Calculated properties

- Sc3InN4 [C2/m]: GGA-PBE static relative permittivity 50.0
- orthorhombic HfSnO4 [Cmmm], with the lattice vectors of HfGeO4: DFT-LDA static relative permittivity 15.9
- trigonal InGaAlP3 [P3m1], -2% equibiaxial strain in (0001): GGA-PBEsol (remark: doubtful) static relative permittivity 12.2
- cubic BaZrO3, starting from the R3m structure: r²SCAN static relative permittivity 53.8 [experiment: static permittivity = 43 (perovskite, 298 K)]
- monoclinic Al4As3Sb [Cm]: GGA-PBEsol (remark: doubtful) static relative permittivity 12.2
- monoclinic ZrCl4 [P2/c], -3% [100] uniaxial strain, lateral dimensions fixed: PBE+D3(BJ) static relative permittivity 6.3
- SrTiO3 [Amm2], -1% biaxial strain in the (010) plane: GGA-PBE static relative permittivity 169.2 [experiment: unstrained SrTiO3 (Pm-3m): static permittivity = 310 (300 K, at 10-1000 GHz)]
- tetragonal LiNaO [P4/nmm], -1.6% equibiaxial strain in (001): GGA-PBEsol static relative permittivity 9.2
- ST12 Si: GGA-PBE static relative permittivity 23.3 [experiment: Si (Fd-3m): static permittivity = 11.9 (bulk)]
- tetragonal HfZrO4 [P-4m2], +1.6% uniaxial deformation along [110]: GGA-PBE static relative permittivity 164.1 [experiment: Hf0.5Zr0.5O2 (alloy, Pca21): static permittivity = 36 (10 nm film, 1 kHz, zero bias, oxygen-rich (10 s ozone dose), ferroelectric, small-signal capacitance)]
- orthorhombic InAlPAs [Pmm2], ε_biax = -4.5% in the (001) plane, all other strains zero: GGA-PBEsol static relative permittivity 12.1
- trigonal InScN2 [P3m1], under 9 GPa: GGA-PBEsol (remark: doubtful) static relative permittivity 24.6
- monoclinic HfSi3O8 [C2/m]: GGA-PBE static relative permittivity 33.6
- trigonal Mg2CdZnO4 [P3m1], +1.2% equibiaxial strain in (11-20): GGA-PBE (remark: doubtful) static relative permittivity 8.9
- rhombohedral ScInGa2O6 [R3], +1.6% equibiaxial strain in (0001): GGA-PBE static relative permittivity 19.1
- trigonal HfSSe [P-3m1]: PBE+D3(BJ) static relative permittivity 36.6 [experiment: static permittivity = 37 (CdI2 type, in the basal plane, 298 K, from oscillator fit to reflectance, infrared reflectance)]